Calculated properties

Within r²SCAN, LaYCu2O4 (P2/m) (remark: doubtful: the cell and its end members may not have kept one structure) is found to have an alloy formation enthalpy from the R-3m parent compounds LaCuO2 and YCuO2 of 16.07 meV per atom.